Calculated properties

When a single H adatom on bare MgO(100) is calculated with r2SCAN+rVV10, the d_min(adatom–O) at the lowest-energy adsorption site is 1.01 Å, the Δz from the clean surface's topmost atom, at the most stable binding site is 1.14 Å, the Bader charge at the most stable site is 0.20 e and the absolute value of the Hirshfeld-projected spin moment on the adatom, most stable site is 0.19 μ_B.